## Al8NP7 in P-4m2
DFT-PBEsol results
remark: doubtful
static dielectric constant ε0: 11.3

## δ-Ni₂Al₃, ε = -3% along [112̄0], all other strain components zero
r2SCAN+rVV10 results
electronic density of states near the Fermi level (within about 0.2 eV): 0.235 states/eV per atom

## Ga₄InPSb₄ in I4̄, tetragonal
optB86b-vdW results
computed electronic band gap: 0.00 eV

## Mn2B2Si in Cmmm, -1.6% biaxial strain in the (001) plane
DFT (LDA) results
electronic density of states near the Fermi level (within about 0.2 eV): 0.542 states/eV per atom

## W₄Ti₅ in P3̄m1, trigonal
DFT-r2SCAN results
room-temperature resistivity: 61.4 μΩ·cm

## Ba₄SSe₃ in P4/mmm, tetragonal
DFT-PBEsol results
remark: doubtful
electron effective mass: 0.40 m0

## YBa₂S₃ in P3̄m1, trigonal
DFT (LDA) results
electronic density of states near the Fermi level (within about 0.2 eV): 0.281 states/eV per atom

## Al₄NP₂As in Pm, monoclinic, with the lattice vectors of Ga₄NP₂As
DFT-PBEsol results
lowest q = 0 optical phonon frequency ν_opt (minus sign if imaginary): 81.25 cm^-1

## ZnBe₃S₃Se in R3m, rhombohedral
SOGGA11-X results
computed smallest direct gap: 5.852 eV

## Ni₂FeTe₄ in C2/m, monoclinic, +3% isotropic strain within the (001) plane
DFT-PBEsol results
V/N: 19.9 Å³ per atom

## Al₂In₃P₃As₂ in Imm2, orthorhombic
DFT-HSE06 results
computed smallest direct gap: 1.592 eV

## TiAu2 in I4/mmm
DFT (LDA) results
formation enthalpy: -0.50 eV per atom

## CuC2N3 in Cmcm
rVV10 results
remark: doubtful
mh* (harmonic average over directions): 1.101 m0

## NbS in P63/mmc, started as wurtzite
PBEsol+SOC results
remark: doubtful
electronic density of states near the Fermi level (within about 0.2 eV): 1.063 states/eV per atom

## Y5AlN6 in Cmmm
DFT-HSE06 results
formation enthalpy: -1.57 eV per atom

## V₂NbS₆ in R3̄, rhombohedral
v2-sregTM results
magnetization M: 0.26 μ_B/atom

## AlGa₂P₂As in P3m1, trigonal, +3.6% isotropic strain within the (0001) plane
r2SCAN+D3(BJ) results
V/N: 22.2 Å³ per atom

## Ba3Lu2S6 in I4/mmm
DFT-r2SCAN results
calculated density: 4.908 g/cm³
average distance from each atom to its closest neighbor: 2.698 Å
a: 5.076 Å
unit-cell edge length c: 25.06 Å
mean first-shell distance ⟨R⟩ for the S site: 2.568 Å

## Mo₃WTa₂ in Amm2, orthorhombic
PET-MAD-S 1.6 (machine-learned potential) results
V/N: 16.4 Å³ per atom

## ZnCaBa₂O₄ in Cmmm, orthorhombic
DFT-r2SCAN results
V/N: 17.5 Å³ per atom

## In₃Sc₂YTe₆ in C2/m, monoclinic
SevenNet-0 (machine-learned potential) results
V/N: 32.7 Å³ per atom

## ZrTi2CuCd2 in I4/mmm
r2SCAN+D3(BJ)-ATM results
electronic density of states near the Fermi level (within about 0.4 eV): 0.760 states/eV per atom
degree of spin polarisation around EF: 13.33 %
highest spin moment of any atom: 1.118 μ_B

## CuAg₂GeTe₄ in I4̄2m, tetragonal
DFT-PBEsol results
electronic density of states near the Fermi level (within about 0.2 eV): 0.450 states/eV per atom
shear modulus (VRH average): 13.81 GPa
isotropic Young's modulus in the Voigt–Reuss–Hill (VRH) scheme: 38.14 GPa
C11: 61.92 GPa
C12: 45.30 GPa
C13: 49.50 GPa

## Ti₂YN₃ in I4/mmm, tetragonal, under an applied pressure of 1.5 GPa
SevenNet-0 (machine-learned potential) results
lowest q = 0 optical phonon frequency ν_opt (minus sign if imaginary): 154.8 cm^-1